Ti5MnRh4 (P4/mmm), (110) surface, 6.3 Å film | r2SCAN (remark: doubtful) | net magnetic moment 0.2 μB per atom
La2CuSi (R3m), (11-20) surface, 6.3 Å film | r2SCAN | work function 3.0 eV
HfTa₄Si₃ (I4/mcm) | PBEsol | density of states within about 0.4 eV of the Fermi level 0.580 states/eV per atom | shear modulus (Hill average) 103.0 GPa | Young's modulus (Hill average) 264.6 GPa | elastic constant C11 398.6 GPa | elastic constant C12 140.0 GPa | elastic constant C13 114.9 GPa
Bi₄SiGeO₁₀ (Cm) | GW (G0W0@HSE06) | median energy of the optical transitions 8.688 eV
Ca₂NBr (calcium nitride bromide) (R-3m), V_{N}⁰ center, supercell size: 28 atoms | r2SCAN (remark: doubtful: the moment doesn't fit the electron count, so bands are partly filled on this k-mesh) | calculated widest gap near the Fermi level 1.230 eV | calculated gap between filled and empty levels 0.000 eV
CaLa2InO (P4/mmm), neutral In-on-La antisite, 30-atom cell | r2SCAN+D3(BJ) | density of states within about 0.4 eV of the Fermi level 0.542 states/eV per atom
WAl4 (Cm), Sn substituting for Al (site 2 of 7), 1 in 24 | PBEsol | density of states within about 0.4 eV of the Fermi level 0.282 states/eV per atom
PdNi₂Si₄(10-11) surface (R-3m), slab thickness = 12.6 Å | r2SCAN | density of states within about 0.2 eV of the Fermi level 0.356 states/eV per atom
Rh₂PtIn(100) surface (I4/mmm), slab thickness = 4.0 Å | HISS | density of states within about 0.2 eV of the Fermi level 0.864 states/eV per atom
M'-gadolinium orthotantalate, Sn_{Ta} center, 1 of 4 replaced | RS-DDH | calculated widest gap near the Fermi level 4.983 eV | calculated gap between filled and empty levels 0.685 eV | net spin moment of the cell 27 μB | largest spin moment on one atom 6.936 μB
Rh₂Al₅ (P6₃/mmc), Cd_{Al} center (next to 6 Al and 6 Rh), 1 of 20 replaced | mBEEF | density of states within about 0.4 eV of the Fermi level 0.238 states/eV per atom
ZrGeSSe3 (P1) | r2SCAN+D3(BJ) (remark: doubtful: it includes the strain energy of another functional's geometry) | energy of mixing from Zr2SSe3 and Ge2SSe3 in the P-1 structure 60.19 meV/atom